Formula  Space group  Functional  Energy above the convex hull [meV per atom]  Atomization energy per atom [eV atom⁻¹]  Density ρ [g/cm^3]  E_form (SOC) [eV atom⁻¹]
triclinic BaBi7Ti6O24  P1  DFT-r2SCAN  20  5.37  7.57  -2.277